First-principles data

α-Al2O3 [No. 167], Hg_Al, charge +2, spin 1/2, about C1 symmetry, nucleus: O with 3 Al at 1.84 to 1.96 Å and 1 Hg at 2.10 Å, 4.22 Å from the atom with the most spin
functional: r2SCAN on HSE06 geometries
¹⁷O NQCC: -5.47 MHz
local spin population from Voronoi analysis: 0.241 electrons